Relaxed structures from a DFT study of these cases, among others:
- the reaction O(surface) + 2 HF(g) → 2 F(surface) + H2O(g) on initially bare monoclinic ZrO2(-111), after replacing 0.8 O per nm² by 2 F each
- the reaction O(surface) + F2(g) → 2 F(surface) + 1/2 O2(g) on initially bare monoclinic ZrO2(-111), after replacing 0.8 O per nm² by 2 F each
- the reaction O(surface) + 2 HF(g) → 2 F(surface) + H2O(g) on initially bare monoclinic ZrO2(-111), after replacing 1.5 O per nm² by 2 F each
- the reaction O(surface) + F2(g) → 2 F(surface) + 1/2 O2(g) on initially bare monoclinic ZrO2(-111), after replacing 1.5 O per nm² by 2 F each
- the removal of one surface atom as ZrF4(g) on initially bare monoclinic ZrO2(-111), after replacing 1.5 O per nm² by 2 F each
- the reaction O(surface) + 2 HF(g) → 2 F(surface) + H2O(g) on initially bare monoclinic ZrO2(-111), after replacing 3.0 O per nm² by 2 F each
- the reaction O(surface) + F2(g) → 2 F(surface) + 1/2 O2(g) on initially bare monoclinic ZrO2(-111), after replacing 3.0 O per nm² by 2 F each
- the removal of one surface atom as ZrF4(g) on initially bare monoclinic ZrO2(-111), after replacing 3.0 O per nm² by 2 F each

They can include metastable forms and reference structures, such as a clean host or a free molecule. Learned potentials proposed many of the starting structures, and made any amorphous part.

The surface at one coverage (F2O71Zr36), relaxed in r2SCAN+rVV10 with the first 36 atoms held:
109
Lattice="11.9703 0 0 -4.9808 11.1149 0 0 0 28" pbc="T T F"
O 8.003 3.232 2
O 2.352 6.937 2
O -3.298 10.642 2
O 10.682 0.442 2.446
O 5.031 4.147 2.446
O -0.619 7.852 2.446
O 4.436 0.532 2.537
O -1.214 4.237 2.537
O 5.106 7.942 2.537
O 8.232 0.659 2.926
Zr 9.528 2.347 2.899
O 2.582 4.364 2.926
Zr 3.877 6.052 2.899
O -3.069 8.069 2.926
Zr -1.773 9.757 2.899
O 1.8 2.027 3.142
O 8.12 5.732 3.142
O 2.47 9.437 3.142
Zr 3.832 2.599 3.155
Zr -1.819 6.304 3.155
Zr 4.501 10.009 3.155
Zr 6.307 0.128 3.431
Zr 0.589 0.353 3.428
Zr 0.657 3.833 3.431
Zr 6.909 4.058 3.428
Zr 6.976 7.538 3.431
Zr 1.258 7.763 3.428
O 5.876 2.143 3.948
O 0.226 5.848 3.948
O 6.546 9.553 3.948
O -0.562 2.257 4.149
O 5.758 5.962 4.149
O 0.108 9.667 4.149
O 8.593 3.098 4.498
O 2.943 6.803 4.498
O -2.708 10.508 4.498
O 3.779 2.978 5.125
O -1.87 6.675 5.139
O 4.443 10.381 5.145
O 6.702 0.213 5.515
O 1.044 3.918 5.512
O 7.366 7.634 5.511
O 0.248 0.311 5.737
O 6.551 4.011 5.736
O 0.923 7.729 5.738
Zr -0.11 5.777 6.045
Zr 6.203 9.488 6.047
O 4.248 0.464 6.147
Zr 5.556 2.066 6.057
O -1.396 4.182 6.194
O 4.916 7.887 6.172
Zr -0.296 2.306 6.301
Zr 6.055 6.003 6.306
Zr 0.395 9.71 6.289
Zr 8.595 3.612 6.509
Zr 2.975 7.335 6.52
Zr -2.67 11.006 6.486
O 9.746 1.728 6.594
O -1.554 9.136 6.625
Zr 2.807 3.85 6.727
O 4.11 5.431 6.657
Zr 8.443 0.157 6.79
Zr -2.861 7.53 6.766
O 1.771 1.886 7.076
O 8.109 5.604 7.059
O 2.455 9.319 7.095
O 7.305 1.989 7.297
O 1.652 5.702 7.285
O -3.997 9.398 7.299
O 4.466 2.838 7.634
O -1.074 6.654 7.664
O 5.243 10.361 7.676
O 6.132 6.658 8.289
O 0.447 10.296 8.303
O -0.227 2.819 8.352
O 9.005 3.644 8.599
O -2.371 11.085 8.627
O 3.271 7.367 8.656
O 2.457 3.765 8.842
O 8.13 0.113 8.907
O -3.175 7.469 8.871
O 6.437 3.959 9.136
Zr 1.538 1.788 9.234
Zr 7.745 5.527 9.415
Zr 2.031 5.778 9.362
Zr 2.138 9.286 9.373
Zr -3.591 9.483 9.372
Zr 7.702 2.153 9.481
Zr 4.522 3.362 9.587
Zr -1.111 7.03 9.634
O 0.91 7.597 9.641
O 0.29 0.21 9.672
Zr 5.224 10.74 9.651
Zr -1.313 3.579 9.874
O 0.136 5.209 9.916
Zr 5.148 7.295 9.883
Zr -0.477 11.007 9.913
O 5.783 1.647 9.978
O 6.484 8.972 9.956
O 9.773 1.627 10.176
O 3.914 5.375 10.231
O -1.71 9.114 10.243
O 3.297 1.763 10.322
O -2.288 5.49 10.3
O 4.005 9.18 10.345
F 0.413 2.679 10.839
O 6.614 6.307 10.806
O 1.032 10.112 10.802
F 8.138 3.455 11.018

The surface at one coverage (F4O70Zr36), relaxed in r2SCAN+rVV10 with the first 36 atoms held:
110
Lattice="11.9703 0 0 -4.9808 11.1149 0 0 0 28" pbc="T T F"
O 8.003 3.232 2
O 2.352 6.937 2
O -3.298 10.642 2
O 10.682 0.442 2.446
O 5.031 4.147 2.446
O -0.619 7.852 2.446
O 4.436 0.532 2.537
O -1.214 4.237 2.537
O 5.106 7.942 2.537
O 8.232 0.659 2.926
Zr 9.528 2.347 2.899
O 2.582 4.364 2.926
Zr 3.877 6.052 2.899
O -3.069 8.069 2.926
Zr -1.773 9.757 2.899
O 1.8 2.027 3.142
O 8.12 5.732 3.142
O 2.47 9.437 3.142
Zr 3.832 2.599 3.155
Zr -1.819 6.304 3.155
Zr 4.501 10.009 3.155
Zr 6.307 0.128 3.431
Zr 0.589 0.353 3.428
Zr 0.657 3.833 3.431
Zr 6.909 4.058 3.428
Zr 6.976 7.538 3.431
Zr 1.258 7.763 3.428
O 5.876 2.143 3.948
O 0.226 5.848 3.948
O 6.546 9.553 3.948
O -0.562 2.257 4.149
O 5.758 5.962 4.149
O 0.108 9.667 4.149
O 8.593 3.098 4.498
O 2.943 6.803 4.498
O -2.708 10.508 4.498
O 3.776 2.978 5.144
O -1.876 6.689 5.134
O 4.451 10.392 5.125
O 6.697 0.218 5.511
O 1.053 3.925 5.516
O 7.37 7.619 5.515
O 0.242 0.318 5.737
O 6.579 4.032 5.736
O 0.91 7.723 5.737
Zr 5.532 2.08 6.04
O -1.403 4.173 6.136
Zr -0.101 5.779 6.055
Zr 6.228 9.477 6.053
O 4.252 0.478 6.177
O 4.921 7.876 6.161
Zr -0.26 2.305 6.305
Zr 6.027 6.019 6.303
Zr 0.385 9.721 6.31
Zr 8.635 3.614 6.489
Zr 2.955 7.293 6.484
Zr -2.7 11.033 6.513
O 4.099 5.435 6.607
O -1.537 9.137 6.627
Zr 8.454 0.142 6.729
O 9.763 1.731 6.658
Zr 2.782 3.852 6.801
Zr -2.851 7.58 6.763
O 1.796 1.91 7.085
O 8.096 5.608 7.103
O 2.45 9.3 7.076
O 7.307 2.004 7.285
O 1.663 5.697 7.305
O -3.989 9.406 7.287
O -1.165 6.567 7.643
O 5.155 10.268 7.623
O 4.589 2.961 7.665
O -0.174 2.991 8.286
O 0.483 10.333 8.335
O 6.108 6.582 8.359
O 8.944 3.686 8.626
O 3.363 7.381 8.588
O -2.286 11.062 8.599
O 8.123 0.064 8.842
O 2.486 3.804 8.918
O -3.177 7.516 8.9
O 0.146 0.256 9.144
Zr 7.879 5.515 9.248
O 0.857 7.664 9.195
Zr 2.203 9.185 9.241
Zr 1.462 1.839 9.407
Zr 7.708 2.07 9.36
Zr 2.081 5.839 9.494
Zr -3.6 9.56 9.481
Zr 4.587 3.329 9.629
Zr -1.091 7.064 9.593
Zr 5.222 10.78 9.568
O 6.632 3.917 9.675
Zr -1.137 3.606 9.891
Zr 5.023 7.304 9.889
Zr -0.626 10.999 9.861
O 5.838 1.512 9.963
O 0.176 5.34 10.021
O 6.47 9.008 9.981
O 4.168 5.335 10.119
O -1.511 9.039 10.147
O 9.596 1.696 10.209
O 3.386 1.782 10.289
O -2.333 5.466 10.324
O 4.02 9.201 10.253
O 0.324 2.625 10.802
F 6.74 6.413 10.847
F 1.07 10.011 10.827
F 2.607 7.096 11.044
F -3.151 10.838 11.028

The surface at one coverage (F4O70Zr36), relaxed in r2SCAN+rVV10 with the first 36 atoms held:
110
Lattice="11.9703 0 0 -4.9808 11.1149 0 0 0 28" pbc="T T F"
O 8.003 3.232 2
O 2.352 6.937 2
O -3.298 10.642 2
O 10.682 0.442 2.446
O 5.031 4.147 2.446
O -0.619 7.852 2.446
O 4.436 0.532 2.537
O -1.214 4.237 2.537
O 5.106 7.942 2.537
O 8.232 0.659 2.926
Zr 9.528 2.347 2.899
O 2.582 4.364 2.926
Zr 3.877 6.052 2.899
O -3.069 8.069 2.926
Zr -1.773 9.757 2.899
O 1.8 2.027 3.142
O 8.12 5.732 3.142
O 2.47 9.437 3.142
Zr 3.832 2.599 3.155
Zr -1.819 6.304 3.155
Zr 4.501 10.009 3.155
Zr 6.307 0.128 3.431
Zr 0.589 0.353 3.428
Zr 0.657 3.833 3.431
Zr 6.909 4.058 3.428
Zr 6.976 7.538 3.431
Zr 1.258 7.763 3.428
O 5.876 2.143 3.948
O 0.226 5.848 3.948
O 6.546 9.553 3.948
O -0.562 2.257 4.149
O 5.758 5.962 4.149
O 0.108 9.667 4.149
O 8.593 3.098 4.498
O 2.943 6.803 4.498
O -2.708 10.508 4.498
O 3.774 2.983 5.134
O -1.869 6.686 5.125
O 4.446 10.389 5.144
O 6.704 0.22 5.516
O 1.051 3.914 5.516
O 7.367 7.627 5.511
O 0.259 0.328 5.736
O 6.56 4.018 5.737
O 0.911 7.728 5.737
Zr 6.201 9.491 6.04
O 4.248 0.468 6.137
Zr 5.549 2.073 6.055
Zr -0.093 5.772 6.053
O -1.399 4.171 6.16
O 4.922 7.888 6.176
Zr -0.293 2.315 6.304
Zr 6.035 6.017 6.31
Zr 0.41 9.715 6.305
Zr 8.605 3.587 6.484
Zr 2.95 7.328 6.513
Zr -2.667 11.023 6.49
O 9.749 1.73 6.608
O 4.112 5.433 6.627
Zr -2.847 7.553 6.729
O -1.538 9.141 6.659
Zr 8.432 0.147 6.802
Zr 2.8 3.875 6.764
O 1.776 1.903 7.104
O 8.1 5.595 7.077
O 2.466 9.32 7.084
O 7.312 1.992 7.307
O 1.661 5.702 7.29
O -3.994 9.414 7.286
O 4.486 2.863 7.645
O -1.166 6.563 7.623
O 5.257 10.37 7.665
O 6.131 6.625 8.336
O 0.496 10.4 8.288
O -0.212 2.878 8.36
O 9.011 3.676 8.589
O 3.366 7.359 8.598
O -2.357 11.096 8.627
O -3.179 7.474 8.842
O 8.136 0.098 8.919
O 2.472 3.81 8.9
O 0.815 7.666 9.142
Zr 1.558 1.81 9.249
O 6.508 3.958 9.202
Zr 7.853 5.481 9.24
Zr 2.131 9.248 9.408
Zr -3.593 9.48 9.361
Zr 7.732 2.135 9.495
Zr 2.05 5.855 9.478
Zr 4.557 3.359 9.596
Zr -1.098 7.075 9.569
Zr 5.255 10.739 9.63
O 0.312 0.211 9.676
Zr -1.298 3.6 9.891
Zr 5.023 7.296 9.863
Zr -0.467 11.017 9.893
O 5.825 1.635 10.023
O 0.15 5.305 9.985
O 6.506 8.921 9.963
O 9.819 1.629 10.118
O 4.137 5.336 10.147
O -1.704 9.105 10.21
O 3.316 1.762 10.325
O -2.301 5.497 10.252
O 4.056 9.193 10.291
F 0.416 2.706 10.849
F 6.719 6.308 10.827
O 0.991 10.032 10.803
F 8.27 3.387 11.046
F 2.501 7.141 11.024

The surface at one coverage (F8O68Zr36), relaxed in r2SCAN+rVV10 with the first 36 atoms held:
112
Lattice="11.9703 0 0 -4.9808 11.1149 0 0 0 28" pbc="T T F"
O 8.003 3.232 2
O 2.352 6.937 2
O -3.298 10.642 2
O 10.682 0.442 2.446
O 5.031 4.147 2.446
O -0.619 7.852 2.446
O 4.436 0.532 2.537
O -1.214 4.237 2.537
O 5.106 7.942 2.537
O 8.232 0.659 2.926
Zr 9.528 2.347 2.899
O 2.582 4.364 2.926
Zr 3.877 6.052 2.899
O -3.069 8.069 2.926
Zr -1.773 9.757 2.899
O 1.8 2.027 3.142
O 8.12 5.732 3.142
O 2.47 9.437 3.142
Zr 3.832 2.599 3.155
Zr -1.819 6.304 3.155
Zr 4.501 10.009 3.155
Zr 6.307 0.128 3.431
Zr 0.589 0.353 3.428
Zr 0.657 3.833 3.431
Zr 6.909 4.058 3.428
Zr 6.976 7.538 3.431
Zr 1.258 7.763 3.428
O 5.876 2.143 3.948
O 0.226 5.848 3.948
O 6.546 9.553 3.948
O -0.562 2.257 4.149
O 5.758 5.962 4.149
O 0.108 9.667 4.149
O 8.593 3.098 4.498
O 2.943 6.803 4.498
O -2.708 10.508 4.498
O 3.778 2.993 5.121
O -1.886 6.689 5.143
O 4.445 10.376 5.142
O 6.705 0.201 5.509
O 1.04 3.922 5.513
O 7.388 7.627 5.535
O 0.249 0.306 5.742
O 6.574 4.034 5.743
O 0.92 7.74 5.74
Zr 5.555 2.07 6.043
O 4.248 0.473 6.14
Zr -0.125 5.792 6.077
Zr 6.225 9.473 6.051
O -1.409 4.163 6.172
O 4.925 7.882 6.162
Zr -0.287 2.312 6.281
Zr 6.049 6.032 6.324
Zr 0.388 9.729 6.313
Zr 8.603 3.584 6.498
Zr 2.958 7.304 6.483
Zr -2.68 11.005 6.477
O 9.753 1.72 6.603
O 4.118 5.439 6.619
O -1.546 9.149 6.604
Zr 2.793 3.882 6.734
Zr 8.442 0.159 6.771
Zr -2.808 7.546 6.828
O 1.78 1.906 7.054
O 8.106 5.597 7.135
O 2.461 9.303 7.111
O 7.303 1.979 7.276
O 1.673 5.714 7.29
O -3.977 9.402 7.352
O 4.487 2.867 7.611
O 5.218 10.325 7.648
O -1.152 6.569 7.652
O -0.194 2.872 8.324
O 0.519 10.397 8.318
O 6.112 6.649 8.358
O 2.674 0.03 8.582
O 8.984 3.599 8.607
O 3.366 7.386 8.582
O 8.134 0.094 8.905
O 2.472 3.799 8.857
O -3.175 7.471 9.018
Zr 1.557 1.817 9.194
O 6.517 3.936 9.203
Zr 2.181 9.188 9.249
Zr 7.847 5.477 9.262
O 0.901 7.61 9.301
O 0.262 0.22 9.436
Zr 7.716 2.103 9.507
Zr 4.568 3.357 9.545
Zr 2.095 5.826 9.485
F -1.341 9.032 9.503
Zr -3.621 9.516 9.474
Zr 5.239 10.745 9.598
Zr -1.032 6.902 9.791
Zr -1.27 3.52 9.871
Zr 4.998 7.29 9.903
Zr -0.608 11.114 9.856
O 5.775 1.553 9.96
O 0.208 5.184 9.978
O 6.491 8.962 10.022
O 9.822 1.608 10.137
O 4.169 5.303 10.06
O 3.319 1.814 10.279
O -2.319 5.304 10.258
O 4.009 9.198 10.26
F 0.434 2.604 10.824
F 6.683 6.296 10.844
F 0.953 10.017 10.819
F -2.511 10.421 11.025
F 2.765 7.037 11.051
F 8.028 3.137 11.182
F -1.15 7.525 11.616

The surface at one coverage (F14O65Zr36), relaxed in r2SCAN+rVV10 with the first 36 atoms held:
115
Lattice="11.9703 0 0 -4.9808 11.1149 0 0 0 28" pbc="T T F"
O 8.003 3.232 2
O 2.352 6.937 2
O -3.298 10.642 2
O 10.682 0.442 2.446
O 5.031 4.147 2.446
O -0.619 7.852 2.446
O 4.436 0.532 2.537
O -1.214 4.237 2.537
O 5.106 7.942 2.537
O 8.232 0.659 2.926
Zr 9.528 2.347 2.899
O 2.582 4.364 2.926
Zr 3.877 6.052 2.899
O -3.069 8.069 2.926
Zr -1.773 9.757 2.899
O 1.8 2.027 3.142
O 8.12 5.732 3.142
O 2.47 9.437 3.142
Zr 3.832 2.599 3.155
Zr -1.819 6.304 3.155
Zr 4.501 10.009 3.155
Zr 6.307 0.128 3.431
Zr 0.589 0.353 3.428
Zr 0.657 3.833 3.431
Zr 6.909 4.058 3.428
Zr 6.976 7.538 3.431
Zr 1.258 7.763 3.428
O 5.876 2.143 3.948
O 0.226 5.848 3.948
O 6.546 9.553 3.948
O -0.562 2.257 4.149
O 5.758 5.962 4.149
O 0.108 9.667 4.149
O 8.593 3.098 4.498
O 2.943 6.803 4.498
O -2.708 10.508 4.498
O 3.751 2.952 5.139
O -1.874 6.669 5.127
O 4.435 10.415 5.128
O 6.699 0.209 5.518
O 1.053 3.91 5.519
O 7.354 7.615 5.508
O 0.243 0.324 5.722
O 0.917 7.725 5.722
O 6.565 4.016 5.75
Zr -0.108 5.767 6.05
Zr 5.53 2.091 6.077
O 4.891 7.878 6.126
Zr 6.188 9.489 6.074
O 4.263 0.446 6.205
Zr -0.281 2.295 6.25
O -1.389 4.162 6.189
Zr 0.374 9.721 6.233
Zr 6.023 6.017 6.287
Zr 8.62 3.594 6.527
Zr 2.956 7.3 6.478
Zr -2.689 11.009 6.522
O 4.078 5.442 6.566
O -1.531 9.136 6.609
O 9.782 1.737 6.653
Zr -2.867 7.573 6.738
Zr 8.486 0.144 6.8
Zr 2.831 3.839 6.819
O 1.721 1.901 7.128
O 8.103 5.602 7.058
O 2.371 9.34 7.111
O 7.324 1.985 7.309
O 1.644 5.691 7.322
O -3.981 9.407 7.254
O 4.483 2.881 7.636
O -1.125 6.625 7.623
O 5.119 10.229 7.63
F -0.223 2.961 8.342
O 6.144 6.662 8.282
F 0.401 10.25 8.393
O 3.302 7.394 8.563
O -2.312 11.049 8.61
O 8.952 3.747 8.654
O -3.2 7.502 8.832
O 8.136 0.089 8.978
O 2.407 3.761 8.976
O 0.161 0.202 9.167
Zr 7.796 5.502 9.196
Zr 2.252 9.19 9.24
Zr 1.533 1.718 9.278
O 6.504 3.901 9.332
F 4.259 5.312 9.412
O 0.892 7.624 9.409
Zr -3.591 9.519 9.435
Zr 7.607 2.124 9.466
Zr 1.965 5.799 9.451
Zr -1.14 7.059 9.584
F 9.927 1.715 9.719
Zr 4.551 3.214 9.794
Zr 5.024 7.341 9.845
Zr 5.277 10.685 9.784
O 6.463 8.895 9.912
O 5.757 1.469 9.951
O 0.069 5.255 9.965
O -1.545 8.984 10.107
O 3.247 1.705 10.322
Zr -1.422 3.767 10.315
O -2.442 5.605 10.338
O 3.979 9.082 10.272
Zr -0.773 10.971 10.357
F 0.358 2.574 10.725
F 6.556 6.266 10.798
F 1.144 9.988 10.76
F 3.073 6.629 10.996
F -3.098 10.735 11.015
F 8.435 3.044 11.079
F 10.352 0.003 11.645
F 4.506 3.927 11.576
F -1.327 3.863 12.188
F -0.717 11.015 12.235

The surface at one coverage (F18O63Zr36), relaxed in r2SCAN+rVV10 with the first 36 atoms held:
117
Lattice="11.9703 0 0 -4.9808 11.1149 0 0 0 28" pbc="T T F"
O 8.003 3.232 2
O 2.352 6.937 2
O -3.298 10.642 2
O 10.682 0.442 2.446
O 5.031 4.147 2.446
O -0.619 7.852 2.446
O 4.436 0.532 2.537
O -1.214 4.237 2.537
O 5.106 7.942 2.537
O 8.232 0.659 2.926
Zr 9.528 2.347 2.899
O 2.582 4.364 2.926
Zr 3.877 6.052 2.899
O -3.069 8.069 2.926
Zr -1.773 9.757 2.899
O 1.8 2.027 3.142
O 8.12 5.732 3.142
O 2.47 9.437 3.142
Zr 3.832 2.599 3.155
Zr -1.819 6.304 3.155
Zr 4.501 10.009 3.155
Zr 6.307 0.128 3.431
Zr 0.589 0.353 3.428
Zr 0.657 3.833 3.431
Zr 6.909 4.058 3.428
Zr 6.976 7.538 3.431
Zr 1.258 7.763 3.428
O 5.876 2.143 3.948
O 0.226 5.848 3.948
O 6.546 9.553 3.948
O -0.562 2.257 4.149
O 5.758 5.962 4.149
O 0.108 9.667 4.149
O 8.593 3.098 4.498
O 2.943 6.803 4.498
O -2.708 10.508 4.498
O 3.755 2.972 5.133
O -1.892 6.673 5.128
O 4.438 10.376 5.119
O 6.675 0.205 5.509
O 1.034 3.898 5.514
O 7.367 7.617 5.507
O 0.243 0.317 5.718
O 6.571 4.035 5.718
O 0.902 7.723 5.719
Zr 6.21 9.473 6.047
Zr 5.489 2.098 6.083
Zr -0.097 5.783 6.082
O 4.25 0.448 6.193
Zr -0.296 2.294 6.229
O -1.39 4.16 6.218
Zr 6.027 6.008 6.246
O 4.933 7.869 6.183
Zr 0.375 9.693 6.244
Zr 8.611 3.611 6.501
Zr -2.689 11.02 6.522
O 9.742 1.728 6.591
O 4.139 5.444 6.627
Zr 2.95 7.286 6.551
O -1.54 9.153 6.634
Zr 8.425 0.16 6.717
Zr 2.814 3.881 6.813
Zr -2.845 7.567 6.763
O 1.708 1.922 7.111
O 8.052 5.621 7.118
O 2.399 9.325 7.073
O 7.298 2.012 7.274
O 1.68 5.692 7.266
O -3.989 9.412 7.283
O -1.186 6.617 7.617
O 5.147 10.306 7.6
O 4.489 2.893 7.651
F -0.366 2.699 8.355
F 6.114 6.657 8.355
F 0.429 10.297 8.358
O 2.661 0.003 8.622
O 8.931 3.66 8.598
O 3.395 7.43 8.611
O 8.062 0.083 8.814
O 2.456 3.796 8.889
O -3.236 7.489 8.899
F 6.404 4.029 8.993
O 0.858 7.649 9.009
O 0.171 0.248 9.215
Zr 1.545 1.77 9.248
Zr 2.255 9.136 9.235
F 0.021 4.917 9.327
Zr 7.984 5.514 9.281
Zr 7.638 2.055 9.399
Zr -3.613 9.554 9.464
Zr 5.217 10.806 9.541
Zr -1.054 7.157 9.625
Zr 1.931 5.843 9.685
O 5.742 1.549 9.848
Zr 4.442 3.284 9.819
F 4.223 5.459 9.828
O 6.448 8.995 9.954
O -1.541 9.055 10.046
O 9.626 1.601 10.141
O -2.246 5.53 10.246
Zr -1.523 3.535 10.28
Zr 4.975 7.516 10.265
O 4.003 9.361 10.305
Zr -0.75 11.034 10.313
O 3.23 1.78 10.367
F 0.343 2.599 10.709
F 6.76 6.26 10.695
F 1.119 9.983 10.714
F 8.056 3.568 10.824
F 2.727 7.324 10.911
F -3.086 10.748 11.036
F 0.215 6.527 11.094
F 2.182 4.724 11.233
F 5.206 3.722 11.504
F -1.548 3.642 12.149
F 5.027 7.459 12.139
F -0.678 11.086 12.183

The surface at one coverage (F28O58Zr36), relaxed in r2SCAN+rVV10 with the first 36 atoms held:
122
Lattice="11.9703 0 0 -4.9808 11.1149 0 0 0 28" pbc="T T F"
O 8.003 3.232 2
O 2.352 6.937 2
O -3.298 10.642 2
O 10.682 0.442 2.446
O 5.031 4.147 2.446
O -0.619 7.852 2.446
O 4.436 0.532 2.537
O -1.214 4.237 2.537
O 5.106 7.942 2.537
O 8.232 0.659 2.926
Zr 9.528 2.347 2.899
O 2.582 4.364 2.926
Zr 3.877 6.052 2.899
O -3.069 8.069 2.926
Zr -1.773 9.757 2.899
O 1.8 2.027 3.142
O 8.12 5.732 3.142
O 2.47 9.437 3.142
Zr 3.832 2.599 3.155
Zr -1.819 6.304 3.155
Zr 4.501 10.009 3.155
Zr 6.307 0.128 3.431
Zr 0.589 0.353 3.428
Zr 0.657 3.833 3.431
Zr 6.909 4.058 3.428
Zr 6.976 7.538 3.431
Zr 1.258 7.763 3.428
O 5.876 2.143 3.948
O 0.226 5.848 3.948
O 6.546 9.553 3.948
O -0.562 2.257 4.149
O 5.758 5.962 4.149
O 0.108 9.667 4.149
O 8.593 3.098 4.498
O 2.943 6.803 4.498
O -2.708 10.508 4.498
O 3.777 3.012 5.127
O -1.845 6.73 5.135
O 4.44 10.457 5.125
O 6.679 0.149 5.49
O 1.08 3.902 5.486
O 7.331 7.634 5.497
O 0.259 0.339 5.738
O 6.58 4.07 5.698
O 0.918 7.71 5.717
Zr -0.06 5.736 6.013
Zr 5.572 2.048 6.067
O -1.371 4.191 6.104
Zr 6.139 9.528 6.121
O 4.239 0.455 6.158
Zr -0.272 2.308 6.221
Zr 6.039 5.999 6.25
O 4.875 7.894 6.186
Zr 0.375 9.7 6.272
Zr 8.593 3.602 6.535
Zr 2.938 7.287 6.524
Zr -2.691 11.012 6.533
O 9.814 1.796 6.608
O -1.544 9.143 6.63
Zr 8.468 0.24 6.735
O 4.128 5.465 6.687
Zr -2.9 7.63 6.697
Zr 2.844 3.843 6.763
O 7.369 2.01 7.061
O 8.096 5.727 7.058
O 2.437 9.312 7.097
O 1.773 1.929 7.151
O 1.655 5.645 7.285
O -4.044 9.386 7.278
O 4.529 2.87 7.63
F -1.227 6.455 7.603
O 5.109 10.41 7.671
F -0.133 3.105 8.238
F 6.208 6.955 8.224
F 0.613 10.591 8.225
F 0.342 8.129 8.439
F 6.367 4.483 8.508
O 9.164 3.991 8.567
O -2.475 11.045 8.599
O 3.116 7.393 8.717
F 7.975 0.067 8.833
O 2.554 3.714 8.945
O -2.971 7.6 8.868
F 0.126 0.375 9.121
Zr 8.029 5.662 9.215
Zr 2.064 9.216 9.189
Zr 1.807 1.745 9.31
F 10.016 1.758 9.424
Zr 4.726 3.52 9.593
Zr 2.134 5.669 9.617
Zr -3.704 9.517 9.559
F 6.35 2.12 9.729
O 0.058 5.372 9.697
O 4.274 5.462 9.816
O 6.3 9.132 9.764
Zr -1.349 3.783 9.93
Zr 5.05 10.858 9.874
Zr -1.005 7.127 10.043
Zr 4.944 7.501 10.049
F -1.296 9.347 10.104
O 3.788 9.277 10.227
O 3.642 1.806 10.283
O -2.291 5.616 10.418
F 1.349 7.545 10.489
F 0.409 2.636 10.594
F 6.78 6.581 10.583
F 7.546 4.231 10.708
F 0.971 10.121 10.709
F 1.93 0.084 10.932
Zr 4.176 0.031 11.126
F 8.364 0.737 11.209
F -3.383 8.58 11.217
F 2.159 5.015 11.41
F 10.966 0.077 11.5
F 9.516 3.072 11.517
Zr 7.349 2.418 11.623
F 5.43 3.489 11.554
F 4.51 7.294 11.867
F -0.825 7.416 11.887
F 5.738 1.056 12.02
F -1.31 10.72 12.861
F 7.437 2.709 13.468
